First-principles data

[rev-vdW-DF2] amorphous SiO2 with 4.1 OH per nm², band of the O-H stretch of OH bonded to Si (one mode per cell) at the reacting site after the step O-H* + (O)2Hf(C5H5)(NMe2)* → (O)3Hf(C5H5)* + HNMe2 (earlier: HfCp(NMe2)3 binds at O-H and loses NMe2 as HNMe2, then the grafted group loses NMe2 as HNMe2 to another O-H), 1.5 nm² cell (remark: not checked against measurements; one small patch, and a learned potential made the glass; the product may have lower forms): per-cell infrared absorption intensity for light polarized normal to the surface = 0.5 km/mol